Simulation summary

When one Zr atom on free-standing monolayer 1H-TaS2 with two S vacancies, one in each face and as close as they can be (where it lands) is calculated with rev-vdW-DF2, the atoms-in-molecules (AIM) charge on Zr is 1.20 e, the Zr magnetic moment (Hirshfeld) is 0.02 μB, the total magnetization is 0.57 μB, the d$_{min}$(Zr–S) is 2.43 Å and the d$_{min}$(Zr–Ta) is 2.80 Å.
When wurtzite GaN with 33.3% Er on the cation sublattice (fully relaxed, single Ga$_{32}$Er$_{16}$N$_{48}$ SQS) is calculated with LDA (remark: not checked against measurements), the k_t² is 11.3 %.